Simulation summary

clean Ru(0001) surface, reaction RuCp2 → C10H9Ru* + H* (by C-H scission; RuCp2 = bis(cyclopentadienyl)ruthenium) at a full inhibitor layer of trimethoxy(propyl)silane (bound by Si(nPr)(OMe)3 → SiC6H15O3* + ½ H2; 1.9 per nm²), in-plane cell area 1.57 nm² by r²SCAN+rVV10 (remark: the inhibitors move aside, over an unknown barrier) → net Bader charge of the reacting Ru atom at the TS 0.08 e, net Bader charge of the reacting C atom at the TS -0.25 e, net Bader charge of the reacting H atom at the TS -0.02 e